| Crystal | System | Functional | Remark | d_min(Nb–N) [Å] | Mean change in the vectors of bonds distant from the dopant sites [Å] |
|---|---|---|---|---|---|
| freestanding (001)-oriented ZrO₂ thin film 6 cation layers thick, cut from the ferroelectric orthorhombic Pca2_1 phase | polar axis c, 1×2 cell, with 2 × (OH⁻ added on the positive face and H⁺ added on the negative face), doped with 1 Nb for Zr and 1 N for O per 53 Å² cell, dopants in the outermost cation layer at the polarization's negative face | r2SCAN+rVV10 | not checked against measurements | 3.89 | 0.00 |